DFT results

CrNiRuRh [Pmmm] was studied in r2SCAN, where its saturation magnetisation μ_0M_s equals 0.044 T and its Fermi-level spin polarization equals -42 %.

alluaudite-type AgNi₃(HPO₄)₂(PO₄) was studied in r2SCAN+U, where its saturation magnetisation μ_0M_s equals 0.11 T.

rubidium neptunium plutonium telluride (Rb₄NpPu₃Te₈) [R-3m, no. 166] was studied in r2SCAN+rVV10, where its saturation magnetisation μ_0M_s equals 0.36 T.

Within r2SCAN+U+rVV10, RbMgFe2Br8 [P1] is found to have a saturation magnetisation μ_0M_s of 0.032 T.

Within r2SCAN, Ba₂Sr₆Ag intermetallic [Fm-3m, no. 225] is found to have a saturation magnetisation μ_0M_s of 0.007 T and a Fermi-level spin polarization of 5 %.

BaMnP₂Se₈ [P-3, no. 147] was studied in r2SCAN+rVV10, where its saturation magnetisation μ_0M_s equals 0.12 T and its Fermi-level spin polarization equals 88 %.

CrAg₇ intermetallic [Fm-3m, no. 225] was studied in r2SCAN, where its saturation magnetisation μ_0M_s equals 0.39 T and its Fermi-level spin polarization equals -18 %.

Within r2SCAN, gadolinium ruthenium rhodium germanide (GdRuRhGe₂) [I-4m2, no. 119] is found to have a saturation magnetisation μ_0M_s of 0.95 T and a Fermi-level spin polarization of -5 %.

Rb₂NaPuOF₅ [I4mm, no. 107] was studied in r2SCAN+U, where its saturation magnetisation μ_0M_s equals 0.26 T.

Within r2SCAN+rVV10, C13H8CuN4O6 [P-1] is found to have a saturation magnetisation μ_0M_s of 0.038 T.

copper nickel palladium telluride (CuNi₃Pd₂Te₈) [R3m, no. 160] was studied in r2SCAN, where its saturation magnetisation μ_0M_s equals 0.010 T and its Fermi-level spin polarization equals -4 %.

Hf₂WCr₃ intermetallic [R-3m, no. 166] was studied in r2SCAN, where its saturation magnetisation μ_0M_s equals 0.003 T and its Fermi-level spin polarization equals 0.0 %.

Eu4AmO(BO3)3 [Cm] was studied in r2SCAN, where its saturation magnetisation μ_0M_s equals 1.55 T and its Fermi-level spin polarization equals 100 %.

Within r2SCAN, TiCo₂Ga₅ intermetallic [I4/mmm, no. 139] is found to have a saturation magnetisation μ_0M_s of 0.076 T and a Fermi-level spin polarization of 22 %.

Heusler Co₂HfSn [Fm-3m, no. 225] was studied in r2SCAN, where its saturation magnetisation μ_0M_s equals 0.39 T and its Fermi-level spin polarization equals 100 %. In the lab, it shows a saturation moment per atom of 0.388 μB (at 4.2 or 5 K).

Within r2SCAN, CrNi₃Pd₁₂ intermetallic [P4/mmm, no. 123] is found to have a saturation magnetisation μ_0M_s of 0.14 T and a Fermi-level spin polarization of -66 %.

Within r2SCAN+U, Cs₂CrCl₅·4H₂O [C2/c, no. 15] is found to have a saturation magnetisation μ_0M_s of 0.096 T.

thallium indium titanium bromide (TlIn₂TiBr₆) [P-1, no. 2] was studied in r2SCAN+U+rVV10, where its saturation magnetisation μ_0M_s equals 0.035 T.

potassium molybdenum bromide (KMoBr₆) [C2/c, no. 15] was studied in r2SCAN+U+rVV10, where its saturation magnetisation μ_0M_s equals 0.047 T and its Fermi-level spin polarization equals 99 %.

Within r2SCAN, NpPtPH [P3m1, no. 156] is found to have a saturation magnetisation μ_0M_s of 0.73 T and a Fermi-level spin polarization of 43 %.

La₂Ni₁₅Au₂ intermetallic [R-3m, no. 166] was studied in r2SCAN, where its saturation magnetisation μ_0M_s equals 0.32 T and its Fermi-level spin polarization equals -69 %.

Within r2SCAN, MnAuZn₂ intermetallic [I-4m2, no. 119] is found to have a saturation magnetisation μ_0M_s of 0.78 T and a Fermi-level spin polarization of -27 %.

Sc₂Ru₃Al intermetallic [P6₃/mmc, no. 194] was studied in r2SCAN, where its saturation magnetisation μ_0M_s equals 0.23 T and its Fermi-level spin polarization equals 10 %.

Within r2SCAN+rVV10, silver manganese telluride (AgMnTe₂) [P1, no. 1] is found to have a saturation magnetisation μ_0M_s of 0.001 T and a Fermi-level spin polarization of 2 %.